DFT results

- Al7P2As3Sb2 (R3m, #160): DFT (r2SCAN) electron effective mass m* 0.35 m_0
- Fe2As2N3Br3 (P1, #1): MS0 (remark: doubtful) electron effective mass m* 0.50 m_0
- C16H11ITe (P1): r2SCAN+D4 electron effective mass m* 1.66 m_0
- cubic double perovskite Ba2BiTaO6: DFT (PBEsol) electron effective mass m* 0.70 m_0
- AlGa4NP4 (P1, #1), under biaxial strain of -2.4% in the (001) plane, other dimensions fixed: DFT (r2SCAN) electron effective mass m* 0.34 m_0
- MgCdCoAs2O8 (P1, #1), under biaxial strain of +1.6% in the (001) plane, other dimensions fixed: DFT (PBEsol) (remark: doubtful) electron effective mass m* 7.36 m_0
- Ca6MoWO12 (R-3, #148), +3% strain applied along the [11-20] axis: DFT (PBEsol) (remark: doubtful) electron effective mass m* 2.17 m_0
- Ga3Sc4BN8 (P3m1): DFT (r2SCAN) electron effective mass m* 0.27 m_0
- RbYIn2I6 (R3, #146): HLE17 (remark: doubtful) electron effective mass m* 3.83 m_0
- KMgBiF6 (P312, #149), P = 3 GPa: hybrid DFT (HSE06) electron effective mass m* 1.30 m_0
- Sb2SO6 (Ccce, #68): DFT (r2SCAN) electron effective mass m* 0.63 m_0
- anti-Ruddlesden–Popper Ca4As2O (I4/mmm), -1.5% biaxial strain in the (100) plane: DFT (r2SCAN) electron effective mass m* 0.29 m_0
- Sc2GaAlN4 (Cm, #8): DFT (PBEsol) electron effective mass m* 0.39 m_0
- C2H8Cl2N4S2Zn (P-1, #2): DFT (PBEsol) (remark: doubtful) electron effective mass m* 6.56 m_0
- Na2AgCuTe2 (P-6m2, #187): mBEEF electron effective mass m* 0.08 m_0
- C8H6N2O2Se4 (P-1, #2), (100)-plane biaxial strain: -0.8%: rev-vdW-DF2 (remark: doubtful) electron effective mass m* 0.63 m_0
- Na2TlNbO4 (I-42m, #121), under biaxial strain of +2% in the (110) plane, other dimensions fixed: hybrid DFT (HSE06) electron effective mass m* 0.66 m_0
- Mg6TiO8 (Fm-3m, #225), +2% strain applied along the [001] axis: hybrid DFT (HSE06) (remark: doubtful) electron effective mass m* 2.85 m_0
- Pd2GeO6 (C2/m, #12): DFT (r2SCAN) electron effective mass m* 0.97 m_0
- Ga5Al3As8 (R3m, #160), +0.5% strain applied along the [11-20] axis: DFT (PBEsol) electron effective mass m* 0.05 m_0
- MgZn3Te4 (P3m1, #156): DFT (PBEsol) electron effective mass m* 0.10 m_0
- Ga5Al3Te3Se5 (P3m1, #156), P = 2 GPa: rev-vdW-DF2 electron effective mass m* 0.36 m_0
- dimagnesium silicate (Mg2SiO4) (P-3m1, #164), (0001)-plane biaxial strain: -2.4%: MS2 electron effective mass m* 0.41 m_0
- InAl4As4Sb (I-4m2, #119), (001)-plane biaxial strain: +2.4%: DFT (PBEsol) electron effective mass m* 0.08 m_0